compound, symmetry, system, functional, result
Ba3Ge2N2, #11, -, HSE06+SOC, undoped conductivity σ divided by scattering time τ at room temperature 94 ×10¹⁸ per Ω m s; undoped conductivity σ divided by scattering time τ at 600 K 94 ×10¹⁸ per Ω m s; undoped conductivity σ divided by scattering time τ at 900 K 93 ×10¹⁸ per Ω m s
CuAlS2, P-4m2, holes, HSE06+SOC, thermoelectric power at 600 K and a carrier density of 1e+18 cm⁻³ 682 uV/K; thermoelectric power at 600 K and a carrier density of 1e+19 cm⁻³ 484 uV/K; thermoelectric power at 600 K and a carrier density of 1e+20 cm⁻³ 291 uV/K; thermoelectric power at 600 K and a carrier density of 1e+21 cm⁻³ 139 uV/K